Calculated properties

According to HSE, a (010)-oriented film of Co2IrW (~9 Å slab cut parallel to {10-10} of the hexagonal parent structure, with Ni occupying the outermost Ir sites) has a D(E) averaged from about 0.2 eV below to about 0.2 eV above EF of 0.361 states/eV per atom, a spin polarisation in the vicinity of the Fermi level of -14.28 % and a max. atomic spin moment ms of 1.712 μB. According to HISS, the (100) surface plane of Pt2Co (I4/mmm) (d_slab = 6.7 Å) has a D(E) averaged from about 0.2 eV below to about 0.2 eV above EF of 0.296 states/eV per atom, a spin polarisation in the vicinity of the Fermi level of 4.01 % and a max. atomic spin moment ms of 2.496 μB. At the r²SCAN level, Cu5Ta (P4/mmm) shows a D(E) averaged from about 0.2 eV below to about 0.2 eV above EF of 0.488 states/eV per atom. At the GGA-PBEsol level, a (001)-oriented film of TiGe (approx. thickness 9 Å, Zr instead of the outermost Ti) shows a D(E) averaged from about 0.2 eV below to about 0.2 eV above EF of 0.383 states/eV per atom. At the r2SCAN+SOC level, RhTeS2 (R-3m) shows a D(E) averaged from about 0.2 eV below to about 0.2 eV above EF of 0.288 states/eV per atom and a mean Fermi speed of 6.159 10⁵ m/s. According to HSE, the (11-20) surface plane of NbZrCAs (P-3m1) (d_slab = 8.4 Å) has a D(E) averaged from about 0.2 eV below to about 0.2 eV above EF of 0.197 states/eV per atom. According to HSE12, the (101) surface plane of Ru3HfSc2 (P4/mmm) (d_slab = 12.1 Å) has a D(E) averaged from about 0.2 eV below to about 0.2 eV above EF of 0.330 states/eV per atom. According to r2SCAN+rVV10, the (010) surface plane of In2PdZr (Cmcm) (d_slab = 10.4 Å) has a D(E) averaged from about 0.2 eV below to about 0.2 eV above EF of 0.532 states/eV per atom. According to r²SCAN, a (100)-oriented film of In2Pd7Ba3 (slab thickness of about 14 Å, indexed in the ordered cell, In atoms nearest the surface replaced with Al) (remark: doubtful: a label or description may not fit the structure that was computed) has a D(E) averaged from about 0.2 eV below to about 0.2 eV above EF of 0.439 states/eV per atom. According to r²SCAN, the (11-20) surface of YScPd4Sn2 (R-3m) (4.6 Å film) (remark: doubtful) has a D(E) averaged from about 0.2 eV below to about 0.2 eV above EF of 0.441 states/eV per atom. According to OFR2, PtSeTe (P2_1/m) has a D(E) averaged from about 0.2 eV below to about 0.2 eV above EF of 0.329 states/eV per atom. According to GGA-PBEsol, the (110) surface plane of SnVNbTi (F-43m) (d_slab = 9.1 Å) has a D(E) averaged from about 0.2 eV below to about 0.2 eV above EF of 0.871 states/eV per atom, a spin polarisation in the vicinity of the Fermi level of 1.55 % and a max. atomic spin moment ms of 1.169 μB. At the HSEsol level, the (110) surface plane of AlRu2Ce2 (Cmce) (d_slab = 10.1 Å) (remark: doubtful: the cells may differ in a second way, such as a distortion that only some of them made, so their differences needn't come from the stated change) shows a D(E) averaged from about 0.2 eV below to about 0.2 eV above EF of 0.635 states/eV per atom. At the optB86b-vdW level, the (11-20) surface plane of VTiN (P3m1) (d_slab = 8.7 Å) shows a D(E) averaged from about 0.2 eV below to about 0.2 eV above EF of 0.679 states/eV per atom, a spin polarisation in the vicinity of the Fermi level of 11.18 % and a max. atomic spin moment ms of 0.645 μB. At the HISS level, a (110)-oriented film of Zr3Te (thickness t ≈ 10 Å) shows a D(E) averaged from about 0.2 eV below to about 0.2 eV above EF of 0.685 states/eV per atom. At the GGA-PBEsol level, the (100) surface plane of Pt8Ir (I4/mmm) (d_slab = 8.3 Å) shows a D(E) averaged from about 0.2 eV below to about 0.2 eV above EF of 1.939 states/eV per atom. At the r²SCAN level, a (100)-oriented film of Ru2YGeSi (approx. thickness 8 Å, Fe instead of the outermost Ru) shows a D(E) averaged from about 0.2 eV below to about 0.2 eV above EF of 0.471 states/eV per atom, a spin polarisation in the vicinity of the Fermi level of -6.91 % and a max. atomic spin moment ms of 2.773 μB. According to r²SCAN, the (110) surface of NbRu3Ge2 (P4/mmm) (8.5 Å film) has a D(E) averaged from about 0.2 eV below to about 0.2 eV above EF of 0.407 states/eV per atom. At the HSE level, the (100) surface of Hf2Zr3C5 (C2/m) (14.2 Å film) shows a D(E) averaged from about 0.2 eV below to about 0.2 eV above EF of 0.287 states/eV per atom. At the r2SCAN+rVV10+SOC level, the (100) surface plane of Pd3Ca2 (P4/mbm) (d_slab = 7.0 Å) shows a D(E) averaged from about 0.2 eV below to about 0.2 eV above EF of 0.360 states/eV per atom. At the GGA-PBEsol level, the (100) surface plane of V3P (I-4) (d_slab = 11.6 Å) shows a D(E) averaged from about 0.2 eV below to about 0.2 eV above EF of 0.896 states/eV per atom. At the HSE level, a (110)-oriented film of GaZn2Y3 (approx. thickness 8 Å, Sn instead of the outermost Ga) shows a D(E) averaged from about 0.2 eV below to about 0.2 eV above EF of 0.565 states/eV per atom. At the GGA-PBEsol level, the (100) surface plane of ZnAu4Ge (Fddd) (d_slab = 9.4 Å) (remark: doubtful) shows a D(E) averaged from about 0.2 eV below to about 0.2 eV above EF of 0.287 states/eV per atom. At the DFT-LDA level, the (11-20) surface plane of PdPtCo3 (R3m) (d_slab = 9.2 Å) shows a D(E) averaged from about 0.2 eV below to about 0.2 eV above EF of 1.176 states/eV per atom, a spin polarisation in the vicinity of the Fermi level of -67.19 % and a max. atomic spin moment ms of 1.962 μB. At the HSE12s+SOC level, the (001) surface plane of Au2Ca4Sr (P2_1/m) (d_slab = 8.1 Å) shows a D(E) averaged from about 0.2 eV below to about 0.2 eV above EF of 0.567 states/eV per atom. According to HSE, the (100) surface plane of CuRhScSi2 (I-4m2) (d_slab = 3.8 Å) has a D(E) averaged from about 0.2 eV below to about 0.2 eV above EF of 0.459 states/eV per atom. At the r²SCAN level, the (11-20) surface plane of CuNb2C MAX phase (d_slab = 7.8 Å) shows a D(E) averaged from about 0.2 eV below to about 0.2 eV above EF of 0.673 states/eV per atom. According to r2SCAN+SOC, the (110) surface plane of InZnRhZr (F-43m) (d_slab = 9.1 Å) has a D(E) averaged from about 0.2 eV below to about 0.2 eV above EF of 0.667 states/eV per atom. At the GGA-PBEsol level, the (110) surface plane of AuSb (Fm-3m) (d_slab = 4.0 Å) shows a D(E) averaged from about 0.2 eV below to about 0.2 eV above EF of 0.815 states/eV per atom. At the optB86b-vdW level, a nanosheet of Hf3Se2 (I4/mmm) (3 monolayers) shows a D(E) averaged from about 0.2 eV below to about 0.2 eV above EF of 0.316 states/eV per atom. At the GGA-PBEsol level, the (11-20) surface of PtCoGe (P3m1) (4.0 Å film) shows a D(E) averaged from about 0.2 eV below to about 0.2 eV above EF of 0.886 states/eV per atom, a spin polarisation in the vicinity of the Fermi level of -42.99 % and a max. atomic spin moment ms of 1.829 μB. At the GGA-PBEsol level, a (110) film of TiRuRhZn (about 9 Å thick, with Ir for the outermost Rh) shows a D(E) averaged from about 0.2 eV below to about 0.2 eV above EF of 0.734 states/eV per atom.